DFT results

compound, space group, system, theory, remark, result, expt.
SnSi4C5, P3m1, "neutral Si vacancy (site 2 of 4), 30-atom cell, from the pure elements", MACE-MPA-0+D3(BJ) (machine-learned potential), -, formation energy 5.85 eV, -
Mg3Au, P63/mmc, "(0001) surface, 12.7 Å film", SevenNet-l3i5 (machine-learned potential), -, surface energy γ 0.63 J/m², -
Al2 Ni1, P-3m1, -, RPBE, -, electronic density of states near the Fermi level (within about 0.4 eV) 0.433 states/eV per atom, -
Cu3 Sn1, P63/mmc, "cadmium on the tin site, 1 in 6", PBEsol, doubtful, substitution energy 0.32 eV, -
Ba2Ni5Ge4, C2/m, "(100) surface, 16.2 Å film", PBEsol, doubtful, electronic density of states near the Fermi level (within about 0.2 eV) 0.552 states/eV per atom, -
Cl1 Na3 O1, Pm-3m, "tellurium on the chlorine site, 1 in 8", LDA, -, substitution energy 3.17 eV, -
Cu6PtNi, P-6m2, -, PET-OMat-S (machine-learned potential), -, elastic constant C44 40.62 GPa; highest zone-center phonon frequency of the computed cell 242.8 cm-1; Hill-averaged Poisson ratio 0.357; polycrystalline longitudinal elastic wave velocity vl 4.599 km/s; transverse acoustic velocity vT in polycrystalline form 2.170 km/s; θD^el 315.4 K, -
Ag4 Br1 Cl4 Cs2 I1, Pm, -, HSE06, -, theoretical band gap Eg 3.43 eV, -
(1 0 0)-oriented Lu2 Pb1 Pd2 surface, P4/mbm, 7.7 Å film, r2SCAN, -, WF 3.54 eV, -
(0 1 0)-oriented Cl4 Mn1 Na2 surface, Pbam, 18.1 Å film, revPBE, doubtful: it includes the strain energy of another functional's geometry, surface energy γ 0.24 J/m², -
(1 1 0)-oriented As2 Fe2 Li1 Zn1 surface, Pmma, 3.8 Å film, vdW-DF, doubtful, WF 4.21 eV, -
Sn2Ge2S4Te3Se, -, sheet, rev-vdW-DF2, doubtful, WF 5.54 eV, -
Fe1 Pd1, R-3m, -, PBE, -, electronic density of states near the Fermi level (within about 0.2 eV) 0.921 states/eV per atom; average band velocity magnitude at EF 3.691 10⁵ m/s; DOS spin polarization near EF -69.83 %; largest single-site spin moment (m_max) 2.932 μ_B, "Fe1 Pd1 (CuAu type, P4/mmm): ordered moment = 2.9 μB (for Fe, ordered state)"
WSeTe, -, sheet, PW91, doubtful, conduction band minimum below the vacuum level 4.03 eV, -
(1 1 0)-oriented alpha-WB surface, -, 4.4 Å film, LDA, -, mean nearest-neighbour distance 2.022 Å; vertical distance between the film's topmost and bottommost nuclei 2.713 Å; shortest interatomic distance 1.779 Å, -
(1 1 0)-oriented Cl2 Li1 Na1 surface, P4/mmm, 10.7 Å film, PBE, -, conduction band minimum below the vacuum level 1.36 eV, -
Br6 Mg2 Sn1, C2/m, -, HSE06@PBE, -, theoretical band gap Eg 3.50 eV, -
TaWS4, Pm, "sheet, 2 layers", LDA, -, electronic density of states near the Fermi level (within about 0.2 eV) 0.431 states/eV per atom, -
Ru2GeSi, P21, -, r2SCAN, doubtful: the gap is so narrow that the bands may be inverted, hole effective mass (harmonic mean over directions) 1.282 mₑ, -
(0 1 0)-oriented Al3 As1 Bi3 In1 surface, Cm, 4.4 Å film, HSE06, -, theoretical minimum direct band gap 1.990 eV, -
2H-GaS, -, "nanosheet, 2 layers", revPBE+D3, -, theoretical minimum direct band gap 2.310 eV, "bulk GaS (P63/mmc): smallest direct gap = 2.8 eV (298 K, approximate one-photon absorption edge)"
Fe2SiO4 spinel, -, -, LDA, -, net spin moment 1.14 Bohr magnetons per atom, -
Bi3SbSe2Te4, -, sheet, HSEsol, -, theoretical band gap Eg 1.17 eV, -
O4 Ti1 Zr1, -, "(001) surface slab, about 8 Å thick ({001} on the underlying tetragonal axes), with Se for the outermost O", TPSS, -, VBM depth below vacuum 6.26 eV, -
α-Al2O3, R-3c, -, PBEsol, -, ΔEf -3.15 eV per atom, "formation enthalpy = -399 kcal/mol (α, 298 K)"
Hf1 S2 Se2 Sn1, P3m1, "neutral missing sulfur atom (next to 3 Hf), 24-atom cell, from the pure elements", MACE-MPA-0 (machine-learned potential), doubtful: it includes the strain energy of another functional's geometry, formation energy 3.45 eV, -
Bi2Sb2Se3Te3, Cm, -, PBE, -, average electron effective mass 0.13 mₑ, -
alpha-quartz SiO2, P3221, -, PBE+D3, -, theoretical band gap Eg 5.72 eV, "band gap = 9.0 eV (quartz, approximate)"
Ga1 In2 P3, P3m1, "neutral missing gallium atom, under +0.5% of biaxial strain in the (0001) plane ({111} on the underlying cubic axes), 24-atom cell, from the pure elements", PBE, doubtful: it includes the strain energy of another functional's geometry, formation energy 3.78 eV, -
C3 Ti2 V1, Immm, -, PBEsol, -, V/N 9.5 Å3/atom, -
Rb2CO3, P63/mcm, "(10-11) surface, 6.1 Å film", revPBE, doubtful: it includes the strain energy of another functional's geometry, surface energy γ 0.06 J/m², -
Hf1 N6 Nb4 Ta1, Pm, "phosphorus on the nitrogen site (next to 1 Hf, 3 Nb and 2 Ta), 1 in 12", r2SCAN, -, substitution energy 3.56 eV, -